r²SCAN run on Nb2B (I4/mcm, #140), (321) surface finished: surface energy = 3.00 J/m2
r²SCAN+rVV10 run on SbAs3Te6 (P21/m, #11), (201) surface finished: surface energy = 0.21 J/m2
r²SCAN+rVV10 run on K2HfSe3 (C2/m, #12), (110) surface finished: surface energy = 0.48 J/m2
r²SCAN+rVV10 run on ordered AlTe0.5S2.5 (P1, #1), (-111) surface finished: surface energy = 0.44 J/m2
r²SCAN run on CaCdO2 (Pnma, #62), (101) surface (remark: perhaps lowered by a distortion) finished: surface energy = 1.04 J/m2
r²SCAN+rVV10 run on CrIn3Al8Sb12 (P1), (101) surface finished: surface energy = 0.67 J/m2
r²SCAN run on erbium orthovanadate (I41/a, #88), (112) surface finished: surface energy = 1.08 J/m2
r²SCAN run on Sr2CuO2Se (P4/mmm, #123), (113) surface finished: surface energy = 0.82 J/m2
r²SCAN run on CrSi (P213), (201) surface finished: surface energy = 1.90 J/m2
r²SCAN run on LaMg5Zn2 (Immm, #71), (121) surface finished: surface energy = 0.89 J/m2
r²SCAN run on Ga15Mo8AsO48 (Fmm2, #42), (010) surface finished: surface energy = 0.74 J/m2
r²SCAN+rVV10 run on CrTi3Se8 (R-3m, #166), (0001) surface finished: surface energy = 0.16 J/m2
r²SCAN+rVV10 run on Bi4MgTe7 (P-3m1, #164), (0001) surface finished: surface energy = 0.15 J/m2
RPBE run on In3Sn (C2/m, #12), (11-1) surface finished: surface energy = 0.24 J/m2
r²SCAN run on ruthenium diboride (Pmmn, #59), (110) surface finished: surface energy = 2.19 J/m2
r²SCAN run on C15 HfW2 (Fd-3m, #227), (210) surface finished: surface energy = 3.41 J/m2
r²SCAN+rVV10 run on Ag2HgSnSe4 (I-4), (100) surface (remark: perhaps lowered by a distortion) finished: surface energy = 0.43 J/m2
r²SCAN run on TiRhGe (Pnma, #62), (210) surface finished: surface energy = 1.75 J/m2
RPBE run on In5Sn2Bi5 (C2/m, #12), (113) surface (remark: perhaps lowered by a distortion) finished: surface energy = 0.15 J/m2
r²SCAN run on tetragonal magnesium hydride, (210) surface finished: surface energy = 0.68 J/m2
r²SCAN+rVV10 run on AgInSiSe4 (I-4), (211) surface finished: surface energy = 0.52 J/m2
r²SCAN run on ErAl2 (Fd-3m), (110) surface finished: surface energy = 1.48 J/m2
r²SCAN run on Hf2InGa2 (P4/mbm, #127), (110) surface finished: surface energy = 1.42 J/m2
r²SCAN run on V4W3 (I4/mmm, #139), (103) surface finished: surface energy = 3.22 J/m2
r²SCAN run on Ba3Zn2Ga (C2/c, #15), (130) surface finished: surface energy = 0.49 J/m2
r²SCAN run on MgPtCd (P63/mmc, #194), (10-10) surface finished: surface energy = 0.99 J/m2
r²SCAN run on Nd4Cu2O7 (C2/m), (201) surface finished: surface energy = 0.92 J/m2
r²SCAN run on TlAg16B15Se32 (I-4), (100) surface (remark: perhaps lowered by a distortion) finished: surface energy = 0.45 J/m2
r²SCAN run on GdCo2Ni2B (Cmm2, #35), (111) surface finished: surface energy = 2.05 J/m2
r²SCAN run on praseodymium stannate pyrochlore, (110) surface finished: surface energy = 1.99 J/m2
r²SCAN run on ZnSiAsP (Cc, #9), (221) surface finished: surface energy = 0.91 J/m2
PBEsol run on UMoC2 (Pnma), (011) surface finished: surface energy = 2.97 J/m2